Simulation summary

1. ilmenite-type sodium metabismuthate, conduction electrons: r2SCAN + SOC Seebeck coefficient at 900 K (doping 1e+18 per cm³) -524 μV/K, Seebeck coefficient at 900 K (doping 1e+19 per cm³) -328 μV/K, Seebeck coefficient at 900 K (doping 1e+20 per cm³) -150 μV/K
2. Sr2CaMoO6 [#59], free holes: HSE06 + SOC Seebeck coefficient at 900 K (doping 1e+18 per cm³) 802 μV/K, Seebeck coefficient at 900 K (doping 1e+19 per cm³) 604 μV/K, Seebeck coefficient at 900 K (doping 1e+20 per cm³) 406 μV/K, Seebeck coefficient at 900 K (doping 1e+21 per cm³) 217 μV/K
3. In2SiF6 [#69], conduction electrons: HSE06 + SOC Seebeck coefficient at 900 K (doping 1e+18 per cm³) -671 μV/K, Seebeck coefficient at 900 K (doping 1e+19 per cm³) -473 μV/K, Seebeck coefficient at 900 K (doping 1e+20 per cm³) -279 μV/K, Seebeck coefficient at 900 K (doping 1e+21 per cm³) -119 μV/K
4. ZnBeSe2 [Pmn21], holes: r2SCAN + SOC Seebeck coefficient at 900 K (doping 1e+18 per cm³) 622 μV/K, Seebeck coefficient at 900 K (doping 1e+19 per cm³) 425 μV/K, Seebeck coefficient at 900 K (doping 1e+20 per cm³) 238 μV/K, Seebeck coefficient at 900 K (doping 1e+21 per cm³) 100 μV/K
5. ordered Mg0.2Cd0.8O [#87], free holes: r2SCAN + SOC (remark: The undoped crystal's own electrons and holes change the coefficient by 10 μV/K or more up to 10¹⁹ per cm³ at 600 K and up to 10²⁰ at 900 K, and the second set's often at heavier doping and lower temperature too. Those values, of which some even have their sign reversed, hang on the gap, and on giving electrons and holes the same relaxation time. r2SCAN usually makes a gap too narrow. HSE06 gives these bands a gap of 1.33 eV) Seebeck coefficient at 900 K (doping 1e+18 per cm³) -171 μV/K, Seebeck coefficient at 900 K (doping 1e+19 per cm³) 51 μV/K, Seebeck coefficient at 900 K (doping 1e+20 per cm³) 428 μV/K, Seebeck coefficient at 900 K (doping 1e+21 per cm³) 250 μV/K
6. Ruddlesden-Popper Ba2ZrO4, conduction electrons: r2SCAN + SOC Seebeck coefficient at 900 K (doping 1e+18 per cm³) -626 μV/K, Seebeck coefficient at 900 K (doping 1e+19 per cm³) -427 μV/K, Seebeck coefficient at 900 K (doping 1e+20 per cm³) -231 μV/K, Seebeck coefficient at 900 K (doping 1e+21 per cm³) -82 μV/K
7. Ag2SiTe2Se [#36], conduction electrons: HSE06 + SOC Seebeck coefficient at 900 K (doping 1e+18 per cm³) -504 μV/K, Seebeck coefficient at 900 K (doping 1e+19 per cm³) -321 μV/K, Seebeck coefficient at 900 K (doping 1e+20 per cm³) -186 μV/K, Seebeck coefficient at 900 K (doping 1e+21 per cm³) -91 μV/K
8. AsTeSe2 [P1], electrons: HSE06 + SOC Seebeck coefficient at 900 K (doping 1e+18 per cm³) -682 μV/K, Seebeck coefficient at 900 K (doping 1e+19 per cm³) -486 μV/K, Seebeck coefficient at 900 K (doping 1e+20 per cm³) -292 μV/K, Seebeck coefficient at 900 K (doping 1e+21 per cm³) -124 μV/K